Computed values

r2SCAN+rVV10 predicts that Ba4Zn5As4O3 [Pmna] has a density of 6.06 g/cm³, an energy above competing phases of 26 meV/atom and a cohesive energy of 3.83 eV/atom.
PBEsol predicts that ScTi5NbN7 [#166] has a density of 5.83 g/cm³, an energy above competing phases of 26 meV/atom and a states at Fermi level of 0.32 per eV per atom.
r2SCAN predicts that Th2Co2In [Immm] has a density of 10.63 g/cm³, an energy above competing phases of 84 meV/atom, a cohesive energy of 4.95 eV/atom and a states at Fermi level of 0.78 per eV per atom.
r2SCAN predicts that Mg2Zn14Ge16AsN31 [#1] (spin-unpolarized) has a density of 5.86 g/cm³ and a cohesive energy of 4.03 eV/atom.
r2SCAN+rVV10 gives Na2Ni4CuSn3 [I4/mmm] a density of 6.67 g/cm³, a cohesive energy of 3.77 eV/atom and a states at Fermi level of 0.513 per eV per atom.
r2SCAN predicts that Cs2Cd2O3 [#11] has a density of 5.80 g/cm³, an energy above competing phases of 10 meV/atom and a cohesive energy of 2.96 eV/atom.
r2SCAN gives Ti8Ru16Si8H [#44] (spin-unpolarized) a density of 8.66 g/cm³, a cohesive energy of 6.27 eV/atom and a states at Fermi level of 0.285 per eV per atom.
r2SCAN gives CrSn6Ge6Te13 [#146] a density of 6.13 g/cm³, an energy above competing phases of 76 meV/atom, a cohesive energy of 3.04 eV/atom and a states at Fermi level of 0.15 per eV per atom.
r2SCAN predicts that Sr2Ga2Se5 [#33] has a density of 4.67 g/cm³, an energy above competing phases of 33 meV/atom and a cohesive energy of 3.89 eV/atom.
r2SCAN+rVV10 predicts that TiTaO4 [P2/m] has a density of 6.50 g/cm³, an energy above competing phases of 257 meV/atom and a cohesive energy of 7.05 eV/atom.
r2SCAN gives CaScHf3N5 [#12] a density of 9.53 g/cm³, a cohesive energy of 6.85 eV/atom and a states at Fermi level of 0.191 per eV per atom.
r2SCAN predicts that Pr2IrAg [#123] has a density of 9.79 g/cm³, an energy above competing phases of 88 meV/atom and a states at Fermi level of 0.76 per eV per atom.
r2SCAN predicts that Fe3Ni5Al [#65] has a density of 8.02 g/cm³, an energy above competing phases of 43 meV/atom, a cohesive energy of 4.74 eV/atom and a states at Fermi level of 0.60 per eV per atom.
r2SCAN+rVV10 gives BaLa2AlO4N [#140] a density of 6.32 g/cm³, an energy above competing phases of 83 meV/atom and a cohesive energy of 6.40 eV/atom.
r2SCAN+rVV10 predicts that Bi2Se2S [#62] has a density of 7.33 g/cm³, an energy above competing phases of 13 meV/atom and a cohesive energy of 3.15 eV/atom.
Experiment gives LuAlO3 (perovskite, Pnma) a density of 8.3 g/cm³ (single crystal, Ce-activated). r2SCAN gives LuAlO3 [#194] a density of 7.35 g/cm³, an energy above competing phases of 83 meV/atom and a cohesive energy of 6.82 eV/atom.